Simulation summary

Crystal & Symmetry & Case & Functional & Remark & Result \\
\hline
Dy2OS2 & Pnma & S vacancy, site 4c at 0.4 0.25 0.01 & r2SCAN with HSE06 band edges & further charges may be stable & N$_{unpaired}$ (q = +2) 0.00; N$_{unpaired}$ (q = +1) 1; N$_{unpaired}$ (q = 0) 0.00 \\
B1 F1 N2 Sr2 & Pnma, #62 & strontium monovacancy (V$_\text{Sr}$), Wyckoff 4c, x = 0.18, y = 0.25, z = 0.52 & r2SCAN with HSE06 band edges & further charges may be stable & full width at half maximum of the emission band at room temperature for electron capture at charge -1 0.51 eV \\
CaGa$_2$Se$_4$ (calcium selenogallate) & I422, #97 & magnesium replacing gallium (Mg$_\text{Ga}$), defect formation energy minimized over growth conditions & r2SCAN+rVV10 with HSE06 band edges & further charges may be stable & formation energy (E$_F$ = E$_g$/2) 0.49 eV \\
Ge1 O6 Si2 & C2/c, #15 & phosphorus replacing silicon (P$_\text{Si}$) & DD-RSH-CAM & - & (+1/-1) defect level above the top of the valence band 7.64 eV; (+1/-1) defect level below the bottom of the conduction band 2.19 eV \\